DFT results

| formula | symmetry | theory | result |
|---|---|---|---|
| Mg2FeH6 | Fm-3m | LDA | theoretical E_g^dir 1.792 eV |
| PbGeTeO6 | No. 149 | AM05 | mean atomic volume 13.9 Å³ per atom |